(001) pyrite-type palladium diarsenide surface, slab thickness = 9.1 Å; r²SCAN; E_vac − EF: 5.03 eV